Crystal; Case; Method; Remark; Minimum H-Mo distance between adsorbate H and surface Mo [angstrom]; Maximum adsorption-induced Si–O bond length change [angstrom]; Maximum adsorption-induced C–O bond length change [angstrom]; Maximum adsorption-induced Si–C bond length change [angstrom]
SiMe3(OEt) adsorbed on Mo(110), with half a layer of O in threefold hollows (2×1); coverage 0.89 per nm², intact; r2SCAN+rVV10; at best metastable, as a reacted form is lower in r2SCAN+rVV10; 2.25; 0.047; 0.016; -0.012